{"formula": "V5Nb", "sg": "P-3m1, #164", "case": "-1% uniaxial strain along [0001]", "xc": "DFT-r2SCAN", "density of states within about 0.2 eV of the Fermi energy [states/eV per atom]": 1.512, "strain energy per atom [meV atom⁻¹]": 0.221, "axial stress under uniaxial loading (tensile positive) [GPa]": -0.916}
{"formula": "AlLu4Mg3", "sg": "P4/mmm, #123", "case": "-1.2% biaxial strain in the (001) plane", "xc": "DFT-HSE06", "calculated electronic band gap [eV]": 0.0}